* silicon (110) surface, fully hydrogen-terminated with one H per top Si atom, after adsorbing 1.6 HCl per nm², removal of one surface atom as SiHCl2(g), 1.25 nm² cell: r2SCAN+rVV10 (remark: not checked against measurements; a rebuilt layer, which a real surface needn't reach; an upper bound) ΔE_rem (minimum over sites found, any ligands supplied by the surface) 3.00 eV